Calculated properties

Task: estimate the DFT-r2SCAN result for LaYInGa [F-43m, No. 216].
Answer: wavelength of the dip in R(λ) 480 nm and dip reflectivity R_dip 60 %

Task: estimate the DFT-r2SCAN result for Mg6Rh2Au [P-3m1, No. 164].
Answer: wavelength of the dip in R(λ) 500 nm and dip reflectivity R_dip 52 %

Task: estimate the DFT-r2SCAN result for HfTa4Ir5 [P4/mmm, No. 123].
Answer: wavelength of the dip in R(λ) 740 nm and dip reflectivity R_dip 36 %

Task: estimate the DFT-r2SCAN result for TlSr4Al2O9 [I4/mmm, No. 139].
Answer: wavelength of the dip in R(λ) 540 nm and dip reflectivity R_dip 7 %

Task: estimate the DFT-r2SCAN result for YScCSe [P-6m2, No. 187].
Answer: wavelength of the dip in R(λ) 410 nm and dip reflectivity R_dip 26 %

Task: estimate the DFT-r2SCAN result for NaAgCl3 [R-3c, No. 167].
Answer: wavelength of the dip in R(λ) 390 nm and dip reflectivity R_dip 0.0 %

Task: estimate the DFT-r2SCAN result for Mg3Ag4In2Ga2 [P-3m1, No. 164].
Answer: wavelength of the dip in R(λ) 610 nm and dip reflectivity R_dip 67 %

Q: What does DFT-r2SCAN give for Pt2ZrGa [Fm-3m, No. 225]?
A: The wavelength of the dip in R(λ) is 420 nm and the dip reflectivity R_dip is 33 %.

Q: What does DFT-r2SCAN give for MgCuZn4 [Pmma, No. 51]?
A: The wavelength of the dip in R(λ) is 700 nm and the dip reflectivity R_dip is 68 %.

Task: estimate the r2SCAN+rVV10 result for YbTc2O8 [P-3m1].
Answer: wavelength of the dip in R(λ) 670 nm and dip reflectivity R_dip 9 %

Q: What does DFT-r2SCAN give for Sc4Pt2Ga5 [P2/m, No. 10]?
A: The wavelength of the dip in R(λ) is 420 nm and the dip reflectivity R_dip is 47 %.

Task: estimate the DFT-r2SCAN result for LaMgAuIn [F-43m, No. 216].
Answer: wavelength of the dip in R(λ) 460 nm and dip reflectivity R_dip 49 %